Computed values

DFT (r2SCAN) gives tetragonal Ba₂FeN₂ (I4/mmm) (remark: the magnetic order is undecided) a net spin moment of 0.00 μB per atom. DFT (r2SCAN) predicts that monoclinic Y₂MgRuO₆ (P2₁/m) has a formation enthalpy of -2.87 eV/atom. DFT (r2SCAN) predicts that SrCuO2 (P6/mmm) (remark: the magnetic order is undecided) has a net spin moment of 0.08 μB per atom. DFT (r2SCAN) predicts that rhombohedral Cu₇In₆TiO₁₄ (R3̄) has a mean atomic volume of 13.5 A^3/atom. r2SCAN+U+rVV10 predicts that monoclinic V₂OCl₄ (C2/m) has a formation enthalpy of -1.75 eV/atom. DFT (r2SCAN) predicts that rhombohedral AgTaO₃ (R3̄c) has a formation enthalpy of -2.23 eV/atom. DFT (r2SCAN) gives monoclinic Li₄O(O₂) (Pm) a mean atomic volume of 8.2 A^3/atom. r2SCAN+rVV10 predicts that the (001) surface of monoclinic Ru₂OBr₂Cl₄ (C2/m) has a surface energy γ of 0.14 J/m^2. DFT (r2SCAN) gives orthorhombic Ta₃N₂ (Pmn2₁) a formation enthalpy of -1.10 eV/atom. DFT (r2SCAN) predicts that orthorhombic YCoHfN₃ (Pnma) has a mean atomic volume of 11.4 A^3/atom. the RPA on formation and cohesion (on r2SCAN's orbitals) predicts that MgIBr (P3m1) has a ΔEf^RPA of -1.51 eV/atom and a cohesive energy in the random-phase approximation of 2.75 eV/atom. r2SCAN+rVV10 predicts that rhombohedral In₃As₄F₉ (R3̄m) has a ρ of 3.92 g cm⁻³, an E_hull (compound itself excluded from the hull) of 232 meV atom⁻¹ and a cohesive energy (E_coh) of 3.66 eV/atom.